{"formula": "Fe2B3", "sg": "Cmcm", "case": "temperature: 300", "xc": "r²SCAN", "remark": "without scattering by electrons or spins; metallic, and in good metals electrons carry most of the heat; the lattice part leaves out scattering by electrons, so may be too high", "largest eigenvalue of κ_lat (r2SCAN, phonon BTE, T = 300 K) [W m-1 K-1]": 18.33, "mean κ_lat at room temperature with no phonon–isotope scattering (r2SCAN phonon BTE) [W m-1 K-1]": 13.95, "lattice thermal conductivity κ_a at room temperature from r2SCAN BTE calculations [W m-1 K-1]": 12.60, "b-axis κ_l at room temperature obtained by solving the BTE with the r²SCAN functional [W m-1 K-1]": 9.22, "r2SCAN BTE lattice thermal conductivity along c at room temperature [W m-1 K-1]": 18.33}
{"formula": "L12 Ni3Sn", "sg": "Pm-3m", "case": "temperature: 300", "xc": "r²SCAN", "remark": "without scattering by electrons; metallic, and in good metals electrons carry most of the heat; the lattice part leaves out scattering by electrons, so may be too high", "largest eigenvalue of κ_lat (r2SCAN, phonon BTE, T = 300 K) [W m-1 K-1]": 10.86, "mean κ_lat at room temperature with no phonon–isotope scattering (r2SCAN phonon BTE) [W m-1 K-1]": 11.56, "lattice thermal conductivity κ_a at room temperature from r2SCAN BTE calculations [W m-1 K-1]": 10.86, "b-axis κ_l at room temperature obtained by solving the BTE with the r²SCAN functional [W m-1 K-1]": 10.86, "r2SCAN BTE lattice thermal conductivity along c at room temperature [W m-1 K-1]": 10.86}
{"formula": "CsVF3", "sg": "P63/mmc", "case": "temperature: 300", "xc": "r²SCAN", "remark": "without scattering by spins", "largest eigenvalue of κ_lat (r2SCAN, phonon BTE, T = 300 K) [W m-1 K-1]": 5.07, "mean κ_lat at room temperature with no phonon–isotope scattering (r2SCAN phonon BTE) [W m-1 K-1]": 2.18, "lattice thermal conductivity κ_a at room temperature from r2SCAN BTE calculations [W m-1 K-1]": 0.73, "b-axis κ_l at room temperature obtained by solving the BTE with the r²SCAN functional [W m-1 K-1]": 0.73, "r2SCAN BTE lattice thermal conductivity along c at room temperature [W m-1 K-1]": 5.07}
{"formula": "Ni2CoS6", "sg": "Pbca", "case": "temperature: 300", "xc": "r²SCAN", "remark": "without scattering by electrons or spins; metallic, and in good metals electrons carry most of the heat; the lattice part leaves out scattering by electrons, so may be too high", "largest eigenvalue of κ_lat (r2SCAN, phonon BTE, T = 300 K) [W m-1 K-1]": 9.67, "mean κ_lat at room temperature with no phonon–isotope scattering (r2SCAN phonon BTE) [W m-1 K-1]": 9.23, "lattice thermal conductivity κ_a at room temperature from r2SCAN BTE calculations [W m-1 K-1]": 7.74, "b-axis κ_l at room temperature obtained by solving the BTE with the r²SCAN functional [W m-1 K-1]": 9.67, "r2SCAN BTE lattice thermal conductivity along c at room temperature [W m-1 K-1]": 9.62}